Computed values

compound & space group & experimental value & theory & remark & enthalpy of formation [eV per atom] \\
\hline
LaAg2 & P6/mmm & - & r2SCAN & - & -0.30 \\
IrCoSi$_4$ (iridium cobalt silicide) & R$\bar{3}$m, no. 166 & - & PBE & - & -0.46 \\
Co2CCl2 & P-3m1 & - & LDA & doubtful: it includes the strain energy of another functional's geometry & -0.16 \\
P$_2$S$_3$ & C2/m, no. 12 & P2S3 (phase not stated): formation enthalpy -19.2 kcal/mol (relative to white phosphorus) & PBEsol+D3 & doubtful: it includes the strain energy of another functional's geometry & -0.24 \\
Nb$_2$MoCo$_9$ intermetallic & P6$_3$mc, no. 186 & - & PBE & - & -0.05 \\
Sr$_2$RuZrO$_6$ (strontium ruthenium zirconium oxide) & I4/m, no. 87 & - & PBE & - & -2.57 \\
MoNiSi (molybdenum nickel silicide) & F$\bar{4}$3m, no. 216 & - & PBEsol & - & -0.01 \\
K$_2$CaNI & P4/mmm, no. 123 & - & optB86b-vdW & - & -0.72 \\
Sn$_3$C$_2$Ge & P3m1, no. 156 & - & WC & doubtful: it includes the strain energy of another functional's geometry & 0.76 \\
Zr$_2$W$_3$N$_5$ (zirconium tungsten nitride) & I4/mmm, no. 139 & - & PET-OMat-S (machine-learned potential) & - & -0.61 \\
WOsFeB$_2$ (tungsten osmium iron boride) & Pnnm, no. 58 & - & PBE & - & -0.28 \\
WMoSe$_2$Te$_2$ & Pm, no. 6 & - & PBE+D3(BJ) & - & -0.32 \\